Calculated properties

We ran HISS on an N vacancy near the interface of Si₃N₄ on polar Al₀.₂₅Ga₀.₇₅N surfaces (0.8 Å into the Al₀.₂₅Ga₀.₇₅N from interface 2 (N-face (000-1) Al₀.₂₅Ga₀.₇₅N against Si₃N₄), site bonded to 3 Ga + 1 Si) (remark: one site in one model; shallow levels aren't counted) and found that its stable charge state at the VBM of Al₀.₂₅Ga₀.₇₅N is 3 e and its stable charge state for the Fermi level at the Al₀.₂₅Ga₀.₇₅N conduction band minimum is -1 e. When a near-interfacial N-centered dangling bond in Al₂O₃-on-Al₀.₂₅Ga₀.₇₅N(0001) (back-bond atoms: 2 Ga, 1 Al) (1.3 Å from the Al₂O₃/N-face Al₀.₂₅Ga₀.₇₅N(000-1) interface (interface 2), on the Al₀.₂₅Ga₀.₇₅N side) is calculated with HISS (remark: one site in one model; shallow levels aren't counted), the stable charge state at the VBM of Al₀.₂₅Ga₀.₇₅N is 0.00 e and the stable charge state for the Fermi level at the Al₀.₂₅Ga₀.₇₅N conduction band minimum is -1 e.